Compound; Case; Method; Remark; Result
borophosphosilicate glass with three B and two P to 14 Si (modelled as Si28B6P4O75); reaction B-O + HF → B-F + H-O of one molecule with one B-O bond, at one 1.37 Å bond picked for a low transition state, with the attacked B bonded to 3 O, and the leaving O to 1 B and 1 Si at an angle of 127° to the bond; r²SCAN+rVV10; "this method missed its lab check on reaction energies; the glass is a bond-switching model"; reaction energy (from the free gas and the empty glass, negative if favourable) -0.61 eV
β-silicon nitride; Ir interstitial, spin state with total moment 1 μB for defect charge +2 and 2 μB for defect charge +1; HSE; "a lower electronic state was found; such values missed their lab check"; emission width at 0 K (electron capture at charge +2) 0.63 eV